Computed values

amorphous HfO2 with 6.7 OH per nm², reaction O-H* + SiH3Me → O-SiH2Me* + H2 (SiH3Me = methylsilane), 1.19 nm² cell, gas at 10 Pa / transition-state theory on ωB97M-V//r²SCAN+rVV10 (remark: not checked against measurements; one patch of a glass that a learned potential made; other bonds change too) / log10 of the rate constant of desorption of the gaseous product in s⁻¹ (250 °C) 12.9
wurtzite Al0.67Sc0.33N in which Mg replaces 12.5% of the cations and 4.17% of the N sites are left vacant for charge compensation, stress-free, single Al26Sc16Mg6N46 special quasirandom structure, lowest-barrier path found without constraints for polarization reversal in 48 formula units / DFT (r2SCAN) (remark: not checked against measurements; its saddle is one of uniform reversal) / switching barrier 16.2 meV per formula unit
Pca2₁ Hf0.5Zr0.5O2 with an uncompensated oxygen-vacancy concentration of 3.12% of the O sublattice, zero stress, single Hf16Zr16O62 SQS cell, homogeneous polarization switching with polar and spacer layers interchanged / r²SCAN+rVV10 (remark: this method missed its lab check; real films switch at far lower fields) / intrinsic coercive field from the path's steepest slope (forward) 15.1 MV/cm / intrinsic coercive field from the path's steepest slope (backward) 11.3 MV/cm
In-Ga-Zn oxide (amorphous, 1:3:2 metal atomic ratio), O atom (bonded to 2 Ga and 1 Zn at 1.88 to 1.93 Å), sample 1, generated by quenching, no defect introduced / LAK on r²SCAN geometries (remark: such values missed their lab check; a learned potential made the glass) / quadrupole coupling C_Q of ¹⁷O 5.72 MHz
gaseous OPh⁺, singlet, cation of: phenoxyl radical / ωB97X-D3(BJ) / zero-point energy 2.535 eV
gas-phase ligand exchange Ir(acac)(CO)2 + AlCl3 → IrCl(CO)2 + Al(acac)Cl2, acac: acetylacetonate / PW6B95-D3(BJ)//ωB97X-D3(BJ) (remark: not checked against measurements) / reaction enthalpy at 298 K -55.3 kJ/mol
aqueous cleavage of the In-O bond of In(OH)2(H2O)-OZn(OH)(H2O)2 (a cluster model of an oxide of In, Ga, Zn or Sn, such as IGZO or ITO) by H3PO4, 1 M etchant, 3 more waters treated explicitly, bond from the metal to the incoming group forms first / ωB97M-V/SMD//B3LYP-D4 (remark: this method missed its lab check; the change with temperature is unreliable; the metal has fewer neighbors than in many solids, so may react far more easily than its film; the metal may hold too few waters; ωB97M-V's barriers on metals are below measured ones; forms with a further bridge, which can be much lower, were left out) / Gibbs energy barrier at 80 °C (largest rise from the reactants or any minimum reached first) 25.9 kJ/mol / log10 of the Eyring rate per bond in s⁻¹ (80 °C, 1 mol/L of etchant) 9.0 / Gibbs energy barrier at 160 °C (largest rise from the reactants or any minimum reached first) 26.5 kJ/mol / log10 of the Eyring rate per bond in s⁻¹ (160 °C, 1 mol/L of etchant) 9.8
isolated slab of 5 cation layers cleaved from bulk rutile SnO2 (P42/mnm) along the (100) plane, uncovered surfaces / r²SCAN+rVV10 (remark: not checked against measurements) / surface stress along the cell's 3.20 Å edge (positive if tensile) 4.65 N/m / surface stress perpendicular to the cell's 3.20 Å edge (positive if tensile) -0.42 N/m / magnitude of the shear surface stress along the cell's 3.20 Å edge 0.00 N/m
NH2 adsorbed on (CH3)3CN-precovered Mo(110) with 1.7 (CH3)3CN per nm², A = 1.75 nm² / r²SCAN+rVV10//rev-vdW-DF2 (remark: the same calculation in rev-vdW-DF2 missed its lab check on clean surfaces) / formation energy (against NH3(g) and H2(g)) -1.32 eV
H-terminated Si(111) (apart from the reaction site), band of the antisymmetric P-H stretch of PH2 bonded to Si (one mode per cell) at the reacting site after the step PH3(g) → PH2* + H* (at two neighbouring top atoms (bare Si and bare Si)), simulation cell of 1.2 nm² / DFT-PBEsol (remark: not checked against measurements; the product may have lower forms) / infrared intensity (per cell, field normal to the surface) 0.0 km/mol
the gas-phase reaction RuI4 → RuI3 + I / a collision-limit estimate on ωB97M(2)//PBE0-D3(BJ) (remark: not checked against measurements) / log10 of an upper bound on the high-pressure rate constant in s⁻¹ (200 °C) -3.8 / log10 of an upper bound on the high-pressure rate constant in s⁻¹ (300 °C) 0.1 / log10 of an upper bound on the high-pressure rate constant in s⁻¹ (400 °C) 2.8
Rh(111) slab with adsorbed atomic I / optB88-vdW//rev-vdW-DF2 (remark: the same calculation in rev-vdW-DF2 missed its lab check on binding energies) / harmonic free energy of adsorption at 10 Pa (200 °C) -2.30 eV / harmonic free energy of adsorption at 10 Pa (300 °C) -2.09 eV / harmonic free energy of adsorption at 10 Pa (400 °C) -1.88 eV
the gas-phase dissociative electron attachment e⁻ + SiMe(CF3) → SiMe + CF3⁻ / B2GP-PLYP-D3(BJ)//ωB97X-D3(BJ) (remark: not checked against measurements) / thermochemical threshold energy at 0 K 1.39 eV
gaseous Y(vinyl)Cl2⁺, doublet, rearranged, cation of: dichloro(vinyl)yttrium / ωB97X-D3(BJ) / shortest Y-C distance 2.556 Å / shortest Y-Cl distance 2.374 Å
amorphous SiO2 with 4.1 OH per nm², (2,4-dimethylpentadienyl)(ethylcyclopentadienyl)ruthenium adsorbed on a full inhibitor layer of trimethoxy(propyl)silane (bound by Si(nPr)(OMe)3 + H* → SiC5H13O2* + CH4O; 2.8 per nm²), less one molecule per cell,, 1.45 nm² cell / transition-state theory on ωB97M-V//r²SCAN+rVV10 (remark: not checked against measurements; one patch of a glass that a learned potential made; the slab has a lower form; with estimated vibrations) / Arrhenius activation energy of molecular desorption (250 °C) 0.95 eV / log10 of the rate constant of molecular desorption in s⁻¹ (150 °C) 7.6 / log10 of the rate constant of molecular desorption in s⁻¹ (250 °C) 9.8 / log10 of the rate constant of molecular desorption in s⁻¹ (350 °C) 11.2
AbA-BcB-AbA-BcB-stacked 4-layer WSe2, stacking listed bottom to top, anions in uppercase, symmetric dual-gate doping, electronic temperature 300 K, fixed atomic positions, step = top minus bottom vacuum potential, both extrapolated to the midplane between the outermost atoms / rev-vdW-DF2 with spin-orbit coupling (remark: the same calculation in r2SCAN+rVV10 missed its lab check) / electrostatic potential step with 3×10¹³ electrons per cm² -32.0 mV